First-principles data

## third intermediate in the aqueous cleavage of the Si-N bond of Si(NHSiH3)2(OH)-NHSiH3 (a cluster model of silicon nitride) by water (helped by ethylenediamine), 3 further explicit waters, etchant at 1 mol/L, associative path; at this point: adduct
ωB97M-V/SMD//B3LYP-D4 results
Si-N Wiberg bond order (bond to the leaving group): 0.33
intrinsic atomic orbital charge on the central Si: 1.75 e
intrinsic atomic orbital charge on the leaving N: -0.95 e

## hydroxyl-terminated α-Al$_{2}$O$_{3}$(0001) (15.3 μ-OH/nm²), band of the skeletal bend at Al bonded to six O (mixed with the Hf-O stretch of O bonded to two Al and Hf; Al-O stretch of O bonded to two Al and Hf; one mode per cell) at the reacting site after the step O-H* + HfCl4 → O-HfCl3* + HCl, 1.4 nm² cell
GGA-PBEsol results
remark: not checked against measurements; the product may have lower forms; rough, from few k-points
infrared intensity (per cell, summed over both in-plane directions): 370 km/mol

## InGaZnO$_{4}$ (amorphous, quench rate = 270 K/ps), Ga atom (bonded to 4 O at 1.80 to 1.87 Å), defect-free, quenched sample 4
r²SCAN results
remark: such values missed their lab check; a learned potential made the glass
quadrupole coupling C_Q of ⁷¹Ga: -11.7 MHz
field-gradient asymmetry η: 0.49

## hexagonal 2H-MoSe$_{2}$ (P63/mmc) with Mo sites 2% occupied by Ta (3.2×10²⁰ dopants/cm³), bulk layered crystal, periodic array of neutral dopants, at the undoped r2SCAN+rVV10 lattice, no spin-orbit coupling
TASK on r2SCAN+rVV10 geometries results
remark: the same calculation in HSE06 missed its lab check
optical effective mass along c (undoped host with as many holes in rigid bands): 1.13 m_e
optical effective mass perpendicular to c (undoped host with as many holes in rigid bands): 0.826 m_e